Computed values

## Fe3Au (#221)
WC results
near-Fermi-level density of states (DOS, window half-width ≈ 0.2 eV): 0.995 states/eV per atom
mean carrier speed at the Fermi energy: 3.449 10⁵ m/s
spin polarization P close to the Fermi level: -73.21 %
G_VRH: 54.20 GPa
polycrystalline Young's modulus (Hill): 148.4 GPa
elastic stiffness coefficient c11: 216.5 GPa

## MgZn3O4 (#115), +4.5% uniaxial strain along [110], other dimensions held
PBE0+D3(BJ) results
remark: doubtful: it includes the strain energy of another functional's geometry
strain-induced change in total energy: 19.70 meV atom⁻¹

## YScSi2O7 (C2/m), C2 order with 67% unlike pairs
HSE03 results
remark: doubtful: it includes the strain energy of another functional's geometry
energy relative to the C2 ordering with 100% unlike pairs: 0.473 meV atom⁻¹

## Ca2CoVO6 (#123)
SevenNet-0 (machine-learned potential) results
remark: without LO-TO splitting
maximum zone-center phonon frequency (no LO-TO splitting): 635 cm-1

## SnCO4 (#82), +2.4% biaxial strain in the (001) plane
DFT (PBE) results
total (electronic + ionic) dielectric constant: 8

## MoSeTe (#187), +2% biaxial strain in the (0001) plane, other dimensions held
PBE+D3(BJ) results
strain-induced change in total energy: 9.826 meV atom⁻¹
mean biaxial stress (tension positive): 3.588 GPa

## Rb5AgTe3 (#189), at 4 GPa
DFT (PBEsol) results
calculated band-gap energy: 0.9 eV

## SnPtS4 (#10), -2.25% biaxial strain in the (001) plane
DFT-LDA results
calculated band-gap energy: 0.4 eV